First-principles data

CaBGeP, (100)-oriented slab, thickness ≈ 8 Å, indices referred to the ordered cell by PBEsol => density of states N(E) averaged over approximately E_F ± 0.2 eV 0.271 states/eV per atom
tetragonal HfV2H4 [I41/a] by BLYP => calculated band-gap energy 0.00 eV